First-principles data

Compound  Space group  Theory  Result
K5EuTaP4  Cc  r2SCAN+rVV10  Eu spin moment magnitude (with SOC) 6.81 μ_B; total spin magnetic moment with spin-orbit coupling 6.98 μB per formula unit
ScMgHfZr3  P21/m  DFT (r2SCAN)  Sc spin moment magnitude (with SOC) 0.51 μ_B; Zr spin moment magnitude (with SOC) 0.10 μ_B
Ba3PaF10  Cmcm  DFT (r2SCAN)  Pa spin moment magnitude (with SOC) 0.74 μ_B; total spin magnetic moment with spin-orbit coupling 0.94 μB per formula unit
UI3Cl  C2/m  r2SCAN+rVV10  U spin moment magnitude (with SOC) 1.77 μ_B; total spin magnetic moment with spin-orbit coupling 1.92 μB per formula unit